Simulation summary

Al₂Pt₃Co₃ [Fmmm, no. 69] by optB86b-vdW → net moment 0.6 μB per atom
CSi5 [P3m1] by r²SCAN → energy of formation 0.3 eV per atom
SnPbAu₄P₄ [Amm2, no. 38], under biaxial strain of -1.5% in the (001) plane by MACE-MPA-0 (machine-learned potential) → energy relative to the unstrained cell 4.364 meV/atom, mean in-plane stress, positive in tension -2.232 GPa
Ba₂SbI [P4/mmm, no. 123], under biaxial strain of +2.4% in the (001) plane by GGA-PBE (remark: without LO-TO splitting) → top optical phonon 110 cm⁻¹